Simulation summary

formula & symmetry & system & functional & remark & result \\
\hline
nickel monoaluminide & Pm$\bar{3}$m & (110) APB, fault vector 1/2[1$\bar{1}$1], laterally relaxed away from the ideal geometry, at 3% compression along the fault normal, work against the constant normal stress included & LDA on r2SCAN geometries & the same calculation in r2SCAN missed its lab check & fault energy per unit area 636 mJ/m² \\
(101) surface of α-cristobalite SiO$_2$ with a single-silanol density of 4.9 nm⁻² & - & etch step (*O)3SiF + CHF3(g) → (*O)2SiF2 + *OCHF2 (CHF3 breaking the Si-O back bond), 1.63 nm² supercell & RPBE//r2SCAN+rVV10 & r2SCAN+rVV10 missed its lab check on barriers & energy barrier from the adsorbed reactants to the transition state 3.08 eV; ΔE‡ measured from the separated reactants 3.16 eV; activation energy of the reverse reaction 1.86 eV; overall energy barrier (largest rise from any state to a later one) 3.16 eV \\
isolated neutral Mo–Hf diatomic system & - & lowest state found, referenced to the free atoms & scalar-relativistic PBE0 & not checked against measurements; lacks spin-orbit coupling, which matters here & pair interaction energy at an interatomic distance of 1.8 Å 0.437 eV; pair interaction energy at an interatomic distance of 2 Å -1.982 eV; pair interaction energy at an interatomic distance of 2.2 Å -2.251 eV \\
Fe solute at the Σ5(310)[001] STGB in bcc Mo & - & one solute per 0.78 nm² of boundary area & DFT (PBEsol) & the same calculation in r2SCAN missed its lab check & E$_{seg}$ at the most favorable segregation site, relative to a substitutional site in bulk Mo (negative if bound) -0.39 eV \\
beta-trisilicon tetranitride & - & interstitial platinum atom & hybrid DFT (HSE06) & a lower state may be missing; a further charge may be stable; this method missed its lab check & most positive stable charge 2 e; lowest stable net charge -2 e \\
non-crystalline In$_2$O$_3$ & - & O atom (bonded to 4 In at 2.11 to 2.36 Å), pristine structure from quench run 2 & DFT (r2SCAN) & such values missed their lab check; a learned potential made the glass & oxygen-17 quadrupolar coupling C_Q 3.91 MHz; electric-field-gradient (EFG) asymmetry η 0.75 \\
Al atom inserted into amorphous Si$_2$N$_2$O & - & lowest-energy site per supercell, averaged over supercells & PBEsol on r2SCAN geometries & not checked against measurements; a learned potential made the glass; the guest binds to a flaw of the glass in some cells; this method may prefer other sites; a charge between them is left out, as it didn't stay on the guest & charge-state transition level (+3/+1) referenced to the VBM 0.39 eV \\
interstitial hydrogen in low-density amorphous InGaZnO$_4$ (5.53 g/cm³) & - & defect charge +1, hydroxyl bridging Ga and Zn via its O, with bonds of 1.88 and 2.00 Å respectively, H to next O 2.05 Å & DFT (r2SCAN) & a learned potential made the glass; this method's wavenumbers just missed their lab check & harmonic ν(O-H) 3570 cm^-1; R_O-H 0.975 Å; net Bader charge of H 0.60 e \\
SiF$_4$ surface species on NiSi(010) with Ni and Si in the outermost layer (axis lengths b < a < c) & - & - & RPBE//rev-vdW-DF2 & the same calculation in rev-vdW-DF2 missed its lab check & ΔE$_{ads}$ (negative for stable adsorption) 0.10 eV; formation energy referenced to gas-phase HF, SiH$_4$ and H$_2$ -4.54 eV \\
α-Al2O3 & R-3c & N on O's site next to a vacancy of O, charge 0, spin 1/2, about C1 symmetry, nucleus: O with 4 Al at 1.85 to 1.98 Å, 1.85 Å from the atom with the most spin & hybrid DFT (HSE06) & - & oxygen-17 hyperfine interaction tensor eigenvalue closest to zero -12.1 MHz; intermediate-magnitude principal value of the ¹⁷O hyperfine tensor -12.2 MHz; largest-magnitude principal value of the ¹⁷O hyperfine tensor -21.6 MHz; core-polarisation term of the isotropic ¹⁷O HFCC 2.17 MHz \\
gaseous HfCp2(OH)2 & - & name: bis(cyclopentadienyl)dihydroxohafnium & ωB97X-D3(BJ) & - & shortest centre–ligand Hf–C bond distance 2.519 Å; longest Hf–C distance from the central atom to a ligand 2.542 Å; center–ligand internuclear distance R(Hf–O) 1.996 Å; ∠(Cp_cent–Hf–Cp_cent) 129 degrees; minimum Cp–Hf–O angle 103 degrees; largest cyclopentadienyl–Hf–O angle 108 degrees \\
amorphous In-Ga-Zn-O (In:Ga:Zn = 1:2:1) & - & O atom (bonded to 2 In and 1 Ga; 3.58 Å from the defect) at an O vacancy (charge 0; the missing O was bonded to 1 In and 2 Ga; nearest metals In at 1.6 Å, Ga at 1.7 Å, Ga at 2.1 Å, Ga at 3.5 Å and Ga at 3.7 Å) & DFT (r2SCAN) & such values missed their lab check; a learned potential made the glass & oxygen-17 quadrupolar coupling C_Q 5.17 MHz; electric-field-gradient (EFG) asymmetry η 0.40 \\
bare Ni(100) & - & etch step HCl(g) → Cl (on 4 Ni) + H (on 2 Ni) (HCl breaking its H-Cl bond), 0.96 nm² cell & r2SCAN+rVV10 & not checked against measurements & reaction energy with the separated reactants as the zero of energy -2.57 eV \\
calcium-doped Hf$_{0.5}$Zr$_{0.5}$O$_2$ in the polar Pca2_1 phase, Ca on 3.12% of cation sites with compensating V_O on 1.56% of O sites & - & on a (001) polar-phase template at +2% epitaxial strain, in its own energetically favored orientation, one Zr$_{16}$Hf$_{15}$CaO$_{63}$ quasirandom configuration & DFT (LDA) & not checked against measurements & short lattice constant of the pseudocubic cell 4.937 Å; length of the middle pseudocubic axis 5.101 Å; pseudocubic long-axis length 5.303 Å \\
orthorhombic antipolar Hf$_{0.5}$Zr$_{0.5}$O$_2$ (space group No. 61, Pbca) containing titanium on 18.8% of its cation sites & - & zero stress, one Hf$_{13}$Zr$_{13}$Ti$_6$O$_{64}$ special quasirandom structure (SQS) & DFT (LDA) & not checked against measurements & relative energy (polar Pca2_1 phase = 0) -10.2 meV per formula unit \\
SiH$_4$/Rh(111) with 1.3 acac nm⁻² preadsorbed & - & 1.57 nm² cell, acac: acetylacetonate & optB88-vdW//rev-vdW-DF2 & the same calculation in rev-vdW-DF2 missed its lab check on clean surfaces; it may split as it lands & ΔE$_{ads}$ (negative for stable adsorption) -0.25 eV \\
clean ruthenium (0001) surface & - & reaction TiCl3* → TiCl2* + Cl* (further dissociation; following TiCl4 → TiCl3* + Cl*; the grafted Ti is bonded to three Ru of the surface), surface cell area 1.01 nm² & r2SCAN+rVV10 & not checked against measurements & reaction energy (negative = exothermic) -0.45 eV; energy of reaction to the product, lowest-energy site found -0.56 eV \\
SiH$_2$Cl* dissociation to SiH$_2$* + Cl* on Si-terminated RhSi(011), a MnP-type structure indexed with b < a < c & - & - & r2SCAN+rVV10//rev-vdW-DF2 & not checked against measurements & surface reaction energy ΔE, each adsorbate in its own cell -0.15 eV \\
gas-phase complex formed between MoCl$_5$ and cyclic NHSiH$_2$NHSiH$_2$ before they react to yield Mo(NHSiH$_2$NHSiH$_2$Cl)Cl$_4$ & - & doublet; second reactant: a molecular model of a silazane ring of two Si; surface modeled: silicon nitride & ωB97X-D3(BJ) & a structure keeps a stray imaginary mode & ΔS(298 K, 1 bar) relative to separated reactants -183.7 J/(mol K) \\
ruthenium silicide (Ru$_2$Si) & Pnma & off-center N_Si & DFT (PBEsol) & not checked against measurements & relative formation energy of N (most stable site = 0) under extreme Ru-rich conditions, at which a native defect forms at no energy cost 0.47 eV; relative formation energy of N (most stable site = 0) under extreme Si-rich conditions, at which a native defect forms at no energy cost 1.82 eV; defect formation energy relative to the lowest-energy N site, with chemical potentials halfway between their extremes 1.14 eV \\
(2×1)-reconstructed Si(100) surface with one Si–NH$_2$ and one Si–H per dimer, all Si–NH$_2$ on the same side of the row & - & B atom (bonded to 3 Cl, and to N of the surface) of intact adsorbed BCl3, θ = 0.85 nm⁻² & r2SCAN ΔSCF on r2SCAN+rVV10 geometries & not checked against measurements & B 1s binding energy shift relative to B bonded to 3 Cl in gas-phase BCl$_3$ -3.09 eV; initial-state contribution to the B 1s core-level shift relative to B bonded to 3 Cl in gas-phase BCl$_3$ -1.25 eV; final-state contribution to the B 1s core-level shift relative to B bonded to 3 Cl in gas-phase BCl$_3$ -1.84 eV \\
polar orthorhombic (Pca21) HfO2 with Ba on 3.12% of the cation sites and compensating vacancies on 1.56% of the O sites & - & stress-free, one quasi-random Hf31BaO63 cell & r2SCAN+rVV10 & - & crystal volume per cation-sublattice site 33.42 Å³; average polar anion displacement relative to the fluorite structure 0.289 Å \\
Ni2Si & Pnma & free-standing 0.49 nm thick (100) film, 12 atomic layers, both faces Ni-terminated and cut 0.63 Å above the next Ni layer, 300 K, current along [001] & PBEsol on rescaled r2SCAN geometries & not checked against measurements & ballistic-limit G/W 5.37 G₀/nm; Sharvin conductance per unit cross section G$_{Sh}$/A 0.844 ×10¹⁵ S/m²; ballistic conductance per unit area relative to bulk 1.38; CRTA conductivity divided by the bulk value at identical τ 1.08 \\
formation of [Ta(C$_3$H$_6$NO$_3$)(OH)$_4$] from [TaO(OH)$_3$(H$_2$O)$_2$] and C$_3$H$_7$NO$_3$ in aqueous solution with release of 2 H$_2$O & - & ligand, in any protonation state: L-serinate & LC-ωPBE-D3(BJ)/SMD//B3LYP-D4 with no outer waters & not checked against measurements, and ωB97M-V/SMD's mean absolute error on binding constants is 8.1 log units & decadic logarithm of K$_{eq}$ at 25 °C 8.9 \\